Fe₂Al₃Ga (C2, no. 5), -0.5% biaxial strain in the (001) plane; r2SCAN; energy relative to the unstrained cell: 0.679 meV/atom; mean in-plane stress, positive in tension: -1.759 GPa
HfTiSi2S8 (I-4m2), -0.75% uniaxial strain along [100]; r2SCAN; energy relative to the unstrained cell: 0.463 meV/atom; uniaxial stress, positive in tension: -0.998 GPa